First-principles data

Q: What does r2SCAN meta-GGA give for intermetallic Mg<sub>7</sub>Bi<sub>2</sub> (#162)?
A: The theoretical bandgap is 0.0 eV.

Task: estimate the DFT (PBEsol) result for intermetallic LaPd<sub>4</sub>Zn (#216).
Answer: average volume per atom 18 Å³ per atom

Task: estimate the r2SCAN+SOC result for intermetallic Ba<sub>5</sub>Mg (#189).
Answer: DOS near E<sub>F</sub> (about ±0.2 eV) 1.312 states/eV per atom and total-energy difference E − E_C2/m 52.37 meV per atom

Q: What does PBEsol+DMFT give for intermetallic Fe<sub>2</sub>Pd<sub>3</sub>Pt<sub>2</sub>Ni (#38)?
A: The largest paramagnetic-state d-shell local moment at long times is 2.734 μB and the max. d-shell μ<sub>inst</sub> is 2.905 μB.